Simulation summary

[PET-OMat-S (machine-learned potential)] Cr2TaNbC4 (space group R-3m), R-3m order with 20% unlike pairs: E_f = -0.17 eV per atom
[r²SCAN+D3(BJ)] Sb10Te3 (space group R-3m): E_f = -0.05 eV per atom
[HSE06] BiU (space group Pm-3m, #221): E_f = -0.51 eV per atom [measured: BiU (Fm-3m): formation enthalpy -73.6 kJ/mol, or -0.381 eV/atom (298 K)]
[LDA] Li3Sn (space group Fm-3m): E_f = -0.45 eV per atom
[LDA] PtPd3Ti4 (space group Fmm2, #42) (remark: doubtful: it includes the strain energy of another functional's geometry): E_f = -0.66 eV per atom
[r2SCAN] PdRuVSi3 (space group Pmm2, #25): E_f = -0.31 eV per atom
[PET-OMAD-S (machine-learned potential)] CdSnSe2 (space group P4/mmm, #123): E_f = -0.45 eV per atom
[TM] Ga5BP4Sb2 (space group Pmm2) (remark: doubtful: it includes the strain energy of another functional's geometry): E_f = -0.08 eV per atom
[mBEEF] Pt5Fe (space group Cmmm, #65) (remark: doubtful: it includes the strain energy of another functional's geometry): E_f = -0.25 eV per atom
[PET-OMAD-S+D3(BJ) (machine-learned potential)] LaH2Cl (space group R-3m, #166): E_f = -1.12 eV per atom
[HSE06] HgZnCuBTe4 (space group I-4, #82): E_f = -0.19 eV per atom
[SOGGA] BaSrCaFeSe6 (space group P42/mmc) (remark: doubtful: it includes the strain energy of another functional's geometry): E_f = -1.00 eV per atom
[PBEsol] KNaSe (space group Cmme, #67): E_f = -0.89 eV per atom
[SG4] LaCaN (space group P4/nmm, #129): E_f = -0.70 eV per atom
[RPA@r²SCAN] CaAsS3 (space group R-3, #148): E_f = -1.08 eV per atom
[TM] NiIrGe2 (space group P21/m) (remark: doubtful: it includes the strain energy of another functional's geometry): E_f = -0.27 eV per atom
[MACE-MPA-0 (machine-learned potential)] SrCuO2 (space group Cmmm): E_f = -1.70 eV per atom
[PET-OMAD-S (machine-learned potential)] Zr2Nb2CN (space group P3m1): E_f = -0.87 eV per atom
[LDA] SnZnMg (space group P63/mmc, #194): E_f = -0.04 eV per atom
[SCAN] Pt6Sc2B (space group Fm-3m, #225) (remark: doubtful: it includes the strain energy of another functional's geometry): E_f = -1.09 eV per atom
[LDA] Al4Ni2AgIr (space group I4mm, #107): E_f = -0.56 eV per atom
[PBEsol] SrB6 (space group Pm-3m): E_f = -0.45 eV per atom [measured: formation enthalpy -50.4 kcal/mol (298 K)]
[HSE06] NaLiZrF6 (space group P312) (remark: doubtful: it includes the strain energy of another functional's geometry): E_f = -3.55 eV per atom
[HSE06] Mo2STe3 (space group Pm, #6) (remark: doubtful: it includes the strain energy of another functional's geometry): E_f = -0.45 eV per atom
[rVV10] Li4H16PN3C4O12 (space group P1, #1) (remark: doubtful: it relaxed to a cell whose proportions differ from the given one's by over 8%): E_f = -0.77 eV per atom
[HSE06] K2GeClBr5 (space group I4mm, #107): E_f = -1.24 eV per atom
[PBEsol] In2Ru8Sc5Zr (space group P2/m, #10): E_f = -0.42 eV per atom
[RPA@r²SCAN] PdSr2H4 (space group I4/mmm, #139): E_f = -0.60 eV per atom
[PBEsol] Zn3BaSi (space group P4/nmm, #129): E_f = -0.18 eV per atom
[PBEsol] K2InSbI6 (space group R3): E_f = -0.98 eV per atom
[MACE-MPA-0 (machine-learned potential)] Pt6HfY (space group Amm2, #38): E_f = -1.07 eV per atom
[PBEsol+D3(BJ)] Tl2Ga2S3Se (space group R3m) (remark: doubtful: it includes the strain energy of another functional's geometry): E_f = -0.43 eV per atom